Simulation summary

| Compound | Symmetry | System | Functional | Remark | Result |
|---|---|---|---|---|---|
| GeRh4Sc2Zn | C2/m, monoclinic | - | PBEsol | doubtful: the average over energy may be far from the value at the Fermi level itself, and can even change the other way | N(E) within ~0.4 eV of E_F 0.251 states/eV per atom |
| Ba8Pd3Cu | R-3m | neutral Pd vacancy, 24-atom cell, from the pure elements | r2SCAN | - | ΔE_f 1.3 eV |
| tetragonal scheelite bismuth vanadate | I4_1/a, tetragonal | - | TPSSh | - | calculated largest energy gap near the Fermi level 2.937 eV; calculated HOMO-LUMO gap 2.937 eV |
| HfS2Te2Zr | - | neutral vacancy on the hafnium sublattice in a sheet, 36 atoms per supercell | HSE06 | doubtful: the run may have ended in a false, metastable or unconverged electronic or spin state | calculated HOMO-LUMO gap 0.000 eV |